Simulation summary

monoclinic YOF (yttrium oxyfluoride) [P21/c, no. 14], substitutional carbon impurity at the oxygen site | r²SCAN with HSE06 band edges (remark: further charges may be stable) | (-/2-) double acceptor level above the valence band 4.52 eV | (-/2-) double acceptor level below the conduction band 2.14 eV
BiGaIr2S6 [P21/m], N on S's site, site 2e at 0.05 0.25 0.8 | HSE | (0/-) acceptor level above the valence band 0.16 eV | (0/-) acceptor level below the conduction band 1.48 eV
cubic ordered Mg0.125Cd0.875Te [F-43m, no. 216], (210) face, terminated by a half-occupied layer of Te, with 4 Cd beneath and, on the other side, terminated by a half-occupied layer of Te, with MgCd3 beneath | r²SCAN+rVV10 | surface energy γ̄ (mean of top and bottom surfaces) 0.58 J m⁻² | position of filled surface states above the valence band edge 0.87 eV | half the trace of the mean surface stress tensor (tensile positive) 0.2 N/m
corundum alumina, oxygen vacancy migration, 2+ charge state | RPA+ on r²SCAN's orbitals (remark: not checked against measurements) | barrier height for a single migration step of 2.62 Å (second-shortest distance) 1.98 eV
tetragonal Ba2ScO3F [I4mm, no. 107], interstitial hydrogen, growth conditions most conducive to defect formation | r²SCAN with HSE06 band edges | midgap formation energy 1.45 eV
cubic Mg6MnS8 [Fm-3m, no. 225], (100) face, S-terminated, with Mg4S2 beneath, from the bulk band edges | r²SCAN | EA 4.7 eV
Y2MgSe4 spinel, self-trapped electron polaron | r²SCAN+rVV10 (remark: no self-trapped carrier was found) | E_trap 0.00 eV
Rb2CuBr3 [Pnma], (013) surface, ending in Cu over Rb | r²SCAN+rVV10 | surface energy per unit area 0.2 J m⁻²
CuAlTeSe [Cc], (110) surface, ending in Cu over Te, from the bulk band edges | r²SCAN | valence band maximum below the vacuum level 5.0 eV
trigonal Eu2O(OH)2 [P-3m1, no. 164] | r²SCAN+rVV10 | monolayer total magnetic moment 14 μB per formula unit | layer thickness z_max − z_min from atomic coordinates 7.24 Å | strain ε of the layer when freed from the bulk 0.7 % | d_interlayer (bulk) 8.15 Å | closest atomic contact between neighboring layers 2.26 Å
orthorhombic BaSi6ON8 [Imm2, no. 44], substitutional fluorine impurity at the oxygen site | r²SCAN with HSE06 band edges (remark: further charges may be stable) | ZPL position for hole capture by a center of charge -1 3.17 eV | Franck–Condon relaxation energy on hole trapping by the -1 charge state 2.31 eV | average phonon energy ⟨ħω⟩ for hole trapping at a defect of charge -1 31 meV | lower bound to the Huang-Rhys S factor for hole capture at a centre in charge state -1 75.1 | crossing-point barrier for nonradiative multiphonon hole capture by the center in charge state -1 0.08 eV
Ga0.969B0.031P [F-43m], random alloy | r²SCAN | E_mix 17.2 meV atom⁻¹ | mixing enthalpy interaction parameter 1.154 eV per shared site | theoretical density 4.12 g/cm³ | V/V_Vegard − 1 -0.1 %
monoclinic CuPdF5 [C2/c, no. 15] | r²SCAN+rVV10 | net magnetic moment μ 0.3 Bohr magnetons per atom
monoclinic Sr2MgTeO6 [C2/m, no. 12], substitutional nitrogen impurity at the oxygen site, crystallographic position 8j, x/a = 0.02, y/b = 0.26, z/c = 0.28 | r²SCAN with HSE06 band edges | unpaired-spin count for q = +1 2 | unpaired-spin count for q = 0 1 | unpaired-spin count for q = -1 0.00
monoclinic CsAuCl4 (cesium tetrachloroaurate) [C2/c, no. 15], (111) face, Cl-terminated, with Cl, Cl, Cl and Cs beneath, from the bulk band edges | HSE | valence band maximum below the vacuum level 8.1 eV
La6Pd13Zn4 [Im-3m], dilute Pt solute | r²SCAN (remark: it replaces Pd; with a chemical potential of -0.99 eV for the replaced atom) | impurity solution energy relative to its pure element -2.04 eV